Calculated properties

ferrous iodide (FeI2), 2D form, under an in-plane biaxial strain of -1.2% by RPBE -> net magnetic moment 1.33 μB/atom
ordered Sn0.5Si0.5O2 (I-4) by DFT-PBE (remark: without LO-TO splitting) -> highest zone-center phonon frequency 920 cm-1
AuSi4 (Ccce), under 2.5 GPa by DFT-PBE -> density of states at the Fermi level 0.394 states/eV per atom
LaAlSe3 (P63/mmc) by DFT (LDA) (remark: doubtful: it includes the strain energy of another functional's geometry) -> formation energy -1.27 eV/atom
In2SbI (P63mc), (0001) in-plane biaxial strain of +2%, no out-of-plane cell relaxation by DFT-HSE06 -> calculated smallest direct gap 1.238 eV
TaNbS5 (Pmn21) by PBE0@PBE -> calculated band gap 2.61 eV
AuCu5Sn6 (C2/m), -3% isotropic strain within the (010) plane by PET-OMat-S (machine-learned potential) -> volume 19.7 Å³/atom
tetragonal PTO, +1.6% isotropic strain within the (110) plane by DFT-PBEsol (remark: doubtful) -> lattice constant c 4.326 Å; vs lab value: unstrained PbTiO3 (tetragonal perovskite, P4mm): a = 3.902, c = 4.156 Å (single crystal, 298 K, neutron diffraction)
yavapaiite-type BaGeP2O8, -2% [100] uniaxial strain by DFT-PBEsol -> energy relative to the unstrained cell 1.838 meV/atom, uniaxial stress, positive in tension -1.884 GPa
ZrVN2 (P4/mmm) by PET-OMat-S (machine-learned potential) -> formation energy -1.32 eV/atom
zinc sulphide (ZnS) (P63/mmc) by DFT-PBEsol -> energy relative to the P63mc structure 293.7 meV/atom
Fe7Ru (P-6m2), under 4 GPa by optB88-vdW (remark: doubtful) -> density of states within about 0.2 eV of the Fermi level 1.173 states/eV per atom